[LAK with a full core hole on r²SCAN geometries] amorphous Ga-Zn-O with Ga:Zn = 1:1, O atom (neighbours Ga at 1.83 Å (which has 4 O), Zn at 1.92 Å (4 O), Zn at 2.00 Å (3 O); 3.23 Å from the defect) at an O vacancy (charge 0; the missing O was bonded to 4 Zn; nearest metals Zn at 1.8 Å, Zn at 1.8 Å, Zn at 1.9 Å, Zn at 3.0 Å and Ga at 3.3 Å), 1 eV broadening, energy scale calibrated to ZnO's measured peak (remark: not checked against measurements; a learned potential made the glass): peak cross-section of the O K-edge absorption (1st of 4 peaks) = 0.81 Mb, peak cross-section of the O K-edge absorption (2nd of 4 peaks) = 0.93 Mb, peak cross-section of the O K-edge absorption (3rd of 4 peaks) = 0.64 Mb, peak cross-section of the O K-edge absorption (4th of 4 peaks) = 0.50 Mb
[LAK with a full core hole on r²SCAN geometries] amorphous InGaZnO4 generated with a cooling rate of 3 K/ps, O atom (neighbours Zn at 1.91 Å (which has 4 O), Zn at 1.97 Å (4 O), In at 2.02 Å (6 O)), defect-free, quenched sample 2, rearranged to a lower form, 1 eV broadening, energy scale calibrated to ZnO's measured peak (remark: not checked against measurements; a learned potential made the glass): peak cross-section of the O K-edge absorption (1st of 5 peaks) = 0.91 Mb, peak cross-section of the O K-edge absorption (2nd of 5 peaks) = 0.71 Mb, peak cross-section of the O K-edge absorption (3rd of 5 peaks) = 0.68 Mb, peak cross-section of the O K-edge absorption (4th of 5 peaks) = 0.43 Mb, peak cross-section of the O K-edge absorption (5th of 5 peaks) = 0.38 Mb
[LAK with a full core hole on r²SCAN geometries] amorphous In-Ga-Zn-O (In:Ga:Zn = 2:3:1), O atom (neighbours Ga at 1.85 Å (which has 5 O), Ga at 2.02 Å (5 O), In at 2.09 Å (6 O)), defect-free, quenched sample 2, 1 eV broadening, energy scale calibrated to ZnO's measured peak (remark: not checked against measurements; a learned potential made the glass): peak cross-section of the O K-edge absorption (1st of 4 peaks) = 0.96 Mb, peak cross-section of the O K-edge absorption (2nd of 4 peaks) = 0.72 Mb, peak cross-section of the O K-edge absorption (3rd of 4 peaks) = 0.86 Mb, peak cross-section of the O K-edge absorption (4th of 4 peaks) = 0.46 Mb
[r²SCAN with half a core hole] amorphous In-Zn-O with In:Zn = 1:2, O atom (neighbours Zn at 1.98 Å (which has 4 O), Zn at 1.99 Å (4 O), Zn at 2.00 Å (4 O), In at 2.08 Å (5 O); 2.38 Å from the defect) at an O vacancy (charge +2; the missing O was bonded to 2 In and 2 Zn; nearest metals In at 2.4 Å, Zn at 2.5 Å, Zn at 2.7 Å, In at 2.8 Å and Zn at 2.9 Å), 1 eV broadening, energy scale calibrated to ZnO's measured peak (remark: not checked against measurements; a learned potential made the glass; includes a lasting rearrangement of the glass): peak cross-section of the O K-edge absorption (1st of 6 peaks) = 0.84 Mb, peak cross-section of the O K-edge absorption (2nd of 6 peaks) = 0.92 Mb, peak cross-section of the O K-edge absorption (3rd of 6 peaks) = 0.89 Mb, peak cross-section of the O K-edge absorption (4th of 6 peaks) = 0.85 Mb, peak cross-section of the O K-edge absorption (5th of 6 peaks) = 0.52 Mb, peak cross-section of the O K-edge absorption (6th of 6 peaks) = 0.60 Mb
[r²SCAN with half a core hole] am-Ga2O3, O atom (neighbours Ga at 1.79 Å (which has 4 O), Ga at 1.84 Å (4 O)), defect-free, quenched sample 6, 1 eV broadening, energy scale calibrated to ZnO's measured peak (remark: not checked against measurements; a learned potential made the glass): peak cross-section of the O K-edge absorption (1st of 3 peaks) = 1.05 Mb, peak cross-section of the O K-edge absorption (2nd of 3 peaks) = 0.93 Mb, peak cross-section of the O K-edge absorption (3rd of 3 peaks) = 0.85 Mb
[r²SCAN with half a core hole] amorphous Ga-Zn oxide (Ga:Zn = 1:2), O atom (neighbours Ga at 1.86 Å (which has 4 O), Zn at 1.95 Å (4 O), Zn at 1.97 Å (4 O), Zn at 2.20 Å (4 O)), defect-free, quenched sample 2, 1 eV broadening, energy scale calibrated to ZnO's measured peak (remark: not checked against measurements; a learned potential made the glass): peak cross-section of the O K-edge absorption (1st of 3 peaks) = 1.09 Mb, peak cross-section of the O K-edge absorption (2nd of 3 peaks) = 1.14 Mb, peak cross-section of the O K-edge absorption (3rd of 3 peaks) = 0.75 Mb
[r²SCAN with half a core hole] amorphous In-Ga-O with In:Ga = 1:5, O atom (neighbours Ga at 1.86 Å (which has 4 O), Ga at 1.87 Å (4 O), Ga at 2.13 Å (5 O)), defect-free, quenched sample 3, 1 eV broadening, energy scale calibrated to ZnO's measured peak (remark: not checked against measurements; a learned potential made the glass): peak cross-section of the O K-edge absorption (1st of 4 peaks) = 1.05 Mb, peak cross-section of the O K-edge absorption (2nd of 4 peaks) = 0.96 Mb, peak cross-section of the O K-edge absorption (3rd of 4 peaks) = 0.94 Mb, peak cross-section of the O K-edge absorption (4th of 4 peaks) = 0.97 Mb
[r²SCAN with a full core hole] amorphous In-Ga-Zn-O (In:Ga:Zn = 1:4:1), O atom (neighbours Ga at 1.88 Å (which has 4 O), Ga at 1.95 Å (5 O), Ga at 1.95 Å (4 O); 3.85 Å from the defect) at an O vacancy (charge 0; the missing O was bonded to 2 Ga and 1 Zn; nearest metals Ga at 1.5 Å, Ga at 1.6 Å, Zn at 2.7 Å, Ga at 3.0 Å and Ga at 3.5 Å), 1 eV broadening, energy scale calibrated to ZnO's measured peak (remark: not checked against measurements; a learned potential made the glass): peak cross-section of the O K-edge absorption (1st of 2 peaks) = 1.47 Mb, peak cross-section of the O K-edge absorption (2nd of 2 peaks) = 0.37 Mb
[LAK with a full core hole on r²SCAN geometries] amorphous In-Zn-O with In:Zn = 1:3, O atom (neighbours Zn at 1.92 Å (which has 4 O), Zn at 1.98 Å (4 O), In at 2.05 Å (6 O), In at 2.10 Å (5 O)), defect-free, quenched sample 5, 1 eV broadening, energy scale calibrated to ZnO's measured peak (remark: not checked against measurements; a learned potential made the glass): peak cross-section of the O K-edge absorption (1st of 3 peaks) = 0.89 Mb, peak cross-section of the O K-edge absorption (2nd of 3 peaks) = 0.77 Mb, peak cross-section of the O K-edge absorption (3rd of 3 peaks) = 0.39 Mb
[r²SCAN with a full core hole] amorphous In-Ga-Zn oxide (In:Ga:Zn = 1:3:6), O atom (neighbours Zn at 1.91 Å (which has 4 O), In at 2.09 Å (5 O), In at 2.10 Å (5 O); 1.72 Å from the defect) at an O vacancy (charge +2; the missing O was bonded to 3 In and 1 Zn; nearest metals Zn at 2.4 Å, In at 2.4 Å, In at 2.5 Å, In at 2.7 Å and In at 2.9 Å), 1 eV broadening, energy scale calibrated to ZnO's measured peak (remark: not checked against measurements; a learned potential made the glass; includes a lasting rearrangement of the glass): peak cross-section of the O K-edge absorption (1st of 3 peaks) = 1.13 Mb, peak cross-section of the O K-edge absorption (2nd of 3 peaks) = 0.51 Mb, peak cross-section of the O K-edge absorption (3rd of 3 peaks) = 0.59 Mb
[r²SCAN with half a core hole] amorphous Ga-Zn-O with Ga:Zn = 5:1, O atom (neighbours Ga at 1.86 Å (which has 4 O), Ga at 1.90 Å (5 O), Ga at 2.13 Å (5 O), Zn at 2.15 Å (3 O); 3.45 Å from the defect) at an O vacancy (charge 0; the missing O was bonded to 2 Ga and 1 Zn; nearest metals Zn at 1.6 Å, Ga at 1.7 Å, Ga at 1.7 Å, Ga at 3.2 Å and Ga at 3.7 Å), 1 eV broadening, energy scale calibrated to ZnO's measured peak (remark: not checked against measurements; a learned potential made the glass): peak cross-section of the O K-edge absorption (1st of 2 peaks) = 1.17 Mb, peak cross-section of the O K-edge absorption (2nd of 2 peaks) = 1.01 Mb
[LAK with a full core hole on r²SCAN geometries] amorphous In-Zn oxide (In:Zn = 1:5), O atom (neighbours Zn at 1.89 Å (which has 4 O), Zn at 1.95 Å (4 O), Zn at 1.98 Å (4 O), Zn at 2.05 Å (4 O); 3.9 Å from the defect) at an O vacancy (charge +2; the missing O was bonded to 2 In and 2 Zn; nearest metals In at 2.2 Å, Zn at 2.2 Å, In at 2.4 Å, Zn at 2.5 Å and Zn at 3.2 Å), 1 eV broadening, energy scale calibrated to ZnO's measured peak (remark: not checked against measurements; a learned potential made the glass; the structure isn't a minimum in HSE06): peak cross-section of the O K-edge absorption (1st of 2 peaks) = 1.15 Mb, peak cross-section of the O K-edge absorption (2nd of 2 peaks) = 0.40 Mb